Calculations on a Zn atom (bonded to 4 O; 2.91 Å from the defect) at interstitial H (charge -1; as a hydroxyl; nearest metals Zn at 2.4 Å, In at 2.7 Å, In at 2.8 Å, Zn at 2.9 Å and In at 2.9 Å) in a-InGaZnO4 at a low density of 4.75 g/cm³ with r2SCAN (remark: such values missed their lab check; a learned potential made the glass; metals trap two of the electrons, and in HSE06 such forms are almost never as stable as charge +1; includes a lasting rearrangement of the glass; the sign means little, as η is near 1) yield a quadrupole coupling C_Q of ⁶⁷Zn of 31.4 MHz and a field-gradient asymmetry η of 0.94.